Simulation summary

monoclinic nickel perrhenate (C2/m)
functional: r²SCAN+U+rVV10
hole mass within layers: 3.0 m_e
hole density of states mass: 1.8 m_e
effective density of valence states at 300 K: 6.1e+19 per cm³
distance to the next valence band of its spin: 0.29 eV
distance to the valence top of the other spin: 0.17 eV